amorphous Si3N4, surface groups: 4.3 NH2/nm² + 4.3 NH/nm², reaction [CO2]H* + RuO4 → [CO2]ORuO2(OH)* at a full inhibitor layer of HCOOH (bound by HCOOH + NH2* → CHO2* + NH3; 4.3 per nm²), less one molecule per cell,, 1.16 nm² slab cell, gas phase at 10 Pa; transition-state theory on rev-vdW-DF2//r²SCAN+rVV10 (remark: not checked against measurements; its edge-sharing tetrahedra may be unusually reactive; one patch of a glass that a learned potential made; the slab has a lower form; with estimated vibrations); Arrhenius activation energy of the reaction from the adsorbed state (250 °C): 0.57 eV; log10 of the rate constant of the reaction from the adsorbed state in s⁻¹ (250 °C): 6.4; log10 of the reverse rate constant in s⁻¹ (250 °C): -2.8; log10 of the reaction probability per collision (250 °C): -5.1
amorphous In-Ga-Zn-O (In:Ga:Zn = 3:2:1), O vacancy (charge +1; the missing O was bonded to 1 In, 1 Ga and 1 Zn; nearest metals Ga at 1.9 Å, Zn at 2.5 Å, In at 2.6 Å, In at 3.1 Å and Ga at 3.4 Å); HSE06 on r²SCAN geometries (remark: not checked against measurements; a learned potential made the glass; it may ionize in a larger cell; this form is never the stable one in HSE06); standard deviation of the whole ESR pattern from In, Ga and H hyperfine splittings: 106.0 mT; standard deviation of the whole ESR pattern from In, Ga and H hyperfine splittings (without the nucleus that adds most): 24.4 mT; participation ratio of the spin (as a share of a cell of about 170 atoms): 0.026
SiBr3CH3* → SiBr2CH3* + Br* on W(110); rev-vdW-DF2 (remark: this method missed its lab check); activation barrier from the adsorbed reactant: 0.06 eV; energy of the transition state relative to the gas-phase reactant: -0.88 eV
reaction 4 [Al(N(CH3)2)3]2(g) + Ta(CH3)3Cl2(g) → Al3Ta(s) + 3 Al(N(CH3)2)2(CH3)(g) + 2 Al(N(CH3)2)2Cl(g) + 7 HN(CH3)2(g) + 7 CH3NCH2(g); ωB97M(2) with measured sublimation enthalpies and rev-vdW-DF2's formation energy of the solid (remark: the same calculation in ωB97M-V missed its lab check); reaction enthalpy at 298 K: 17.49 eV